Computed values

We ran r2SCAN on r2SCAN+rVV10 geometries on a freestanding (101)-oriented tetragonal ZrO$_2$ (P42/nmc) thin film with a thickness of 6 cation layers (Miller indices based on a 3.6 × 3.6 × 5.2 Å unit cell, unpassivated, 1 Mg_Zr + 1 V_O per 45 Å² cell, Mg in the surface cation layer) (remark: not checked against measurements) and found that its E$_{sol}$, Mg from rock-salt MgO, monoclinic ZrO$_2$ given off is 0.188 eV per Mg and its change in E$_{vac}$(dopant side) − E$_{vac}$(far side) due to doping is -0.21 eV.